Simulation summary

Calculations on the neutral Tl vacancy (VTl) in Bi₂Cl₇Tl (P1̄) (supercell size: 40 atoms) with DD-r2SCANH yield a theoretical largest Eg near the Fermi energy of 2.531 eV, a theoretical E_gap (HOMO-LUMO) of 1.918 eV, a total spin magnetic moment of the cell of 1 μ_B and a maximum local spin moment of 0.320 μ_B.
Calculations on AgCoCu₄(110) surface (P4mm) (3.7 Å thick film) with WC (remark: doubtful) yield a spin polarization around the Fermi energy of -47.00 %.
Calculations on BeSeTe₂Zn₂ (P3m1) with PET-OMAD-S (machine-learned potential) yield a C44 of 24.60 GPa, a ν_VRH of 0.279, a vL (polycrystal) of 4.146 km s⁻¹, a S-wave velocity of the polycrystalline material of 2.295 km s⁻¹ and a Debye temperature from elastic constants of 263.4 K.
Calculations on Ag₂GeTe₃ (Cc) with HSE06 yield a formation energy of -0.2 eV/atom.
With r2SCAN+D4, we obtain for the neutral Ca vacancy (VCa) in Br₆Ca₂Hg (C2/m) (27 atoms per supercell, pure elements as reference) (remark: doubtful: it includes the strain energy of another functional's geometry) a ΔEf of 8.6 eV.
With PET-MAD-S 1.6 (machine-learned potential), we obtain for La₃RhSe₂(100) surface (I4/mmm) (8.5 Å thick film) a surface formation energy of 1.0 J m-2.
With AM05, we obtain for the neutral Mn vacancy (VMn) in MnPPt₅ (P4/mmm) (supercell size: 28 atoms) a density of states N(E) averaged over approximately EF ± 0.4 eV of 0.602 states/eV per atom, a spin polarization around the Fermi energy of 27.31 %, a total spin magnetic moment of the cell of 12.78 μ_B and a maximum local spin moment of 3.830 μ_B.
With r2SCAN+SOC, we obtain for the neutral N vacancy (VN) (site 3 of 3) in In₄N₃P (P3m1) (32 atoms per supercell, pure elements as reference) a ΔEf of 1.8 eV.
With HSE06, we obtain for AlB2-type BaGa₂(112̄0) surface (13.1 Å thick film) a work function φ of 3.2 eV.
With HSE06, we obtain for ordered AlP₀.₅Sb₀.₅(110) surface (I4̄2d) (6.2 Å thick film) a theoretical minimum direct band gap of 0.650 eV.
Calculations on ordered Zn₀.₇₅Hg₀.₂₅Se₀.₅Te₀.₅ (Amm2) with PBEsol yield a theoretical electronic band gap of 0.3 eV.
Calculations on the neutral Ir vacancy (VIr) in Fe₃Ir (Fm3̄m) (supercell size: 32 atoms) with r2SCAN+rVV10 yield a density of states N(E) averaged over approximately EF ± 0.4 eV of 0.538 states/eV per atom, a spin polarization around the Fermi energy of -35.00 %, a total spin magnetic moment of the cell of 74.97 μ_B and a maximum local spin moment of 3.140 μ_B.